{"compound": "intermediate of HF/H3O⁺-mediated Sn-O bond scission in Sn(OH)-OSnOH, a cluster model of SnO, in aqueous solution", "system": "3 further explicit waters, etchant at 1 mol/L, its parts already together, a path on which the metal first binds the new group; at this point: with the bond whole and a new group other than water on the metal", "method": "B3LYP-D4/C-PCM", "d(Sn–O) for the bond to the leaving group [Å]": 2.215, "interatomic distance between Sn and F in the new bond [Å]": 2.106, "angle between the newly formed bond and the leaving-group bond [degrees]": 85}